## KYb2F7 in Cmmm
r2SCAN results
effective density of states in the valence band at room temperature: 5e+20 cm^-3
energy offset ΔE to the next same-spin valence band: 0.00 eV
separation of the valence-band edges of the two spin channels: 1.01 eV

## BaRhNpS3 in P21/m
r2SCAN results
magnitude of the Rh spin magnetic moment with spin-orbit coupling: 0.26 Bohr magnetons
magnitude of the Np spin magnetic moment with spin-orbit coupling: 3.30 Bohr magnetons
total spin moment (SOC included): 3.24 μB per formula unit